Computed values

Q: What does PBEsol with a finer k-mesh on r2SCAN+rVV10 geometries give for a short-circuited TiN(111)/HfO2(001)/TiN(111) capacitor with a polar Pca2_1 film and Ti-terminated electrodes (8 cation planes thick, rock-salt TiN strained to fit the film, abrupt single-domain model, polarization counted from cubic fluorite, with 1/2 F added for each outermost cation at its top interface, polarized away from the top interface) (remark: the same calculation in HSE06 missed its lab check)?
A: The electron Schottky barrier height with polarization pointing away from the interface is 1.13 eV, the electron SBH at the interface on the head side of the polarization vector is 1.11 eV, the hole barrier height for polarization directed away from the interface is 3.26 eV and the hole injection barrier at the electrode to which the polarization points is 3.28 eV.

Task: estimate the PBEsol on HSE06 geometries result for a pair made of a P dopant on a Si site and a N dopant on an O site in zircon-type HfSiO4 (charge +1, spin 1/2, about Cs symmetry, nucleus: O with 1 P at 1.54 Å and 2 Hf at 2.21 to 2.36 Å, 2.66 Å from the atom with the most spin, mean of 2 alike).
Answer: isotropic hyperfine interaction with the oxygen-17 nucleus -1.50 MHz, anisotropic ¹⁷O hyperfine coupling constant b (A∥ = a + 2b) -6.68 MHz, eQV_zz/h at the ¹⁷O nucleus -4.85 MHz and site spin magnetisation (Voronoi-cell integration) 0.037 electrons